First-principles data

DFT-r2SCAN gives an O atom (bonded to 3 In and 1 Ga at 2.04 to 2.32 Å) in In-Ga-O in the amorphous phase (In:Ga at. ratio 2:1) (defect-free, quenched sample 6) (remark: such values missed their lab check; a learned potential made the glass) a nuclear quadrupole coupling constant C_Q of ¹⁷O of -2.36 MHz and a quadrupole asymmetry parameter η of 0.48.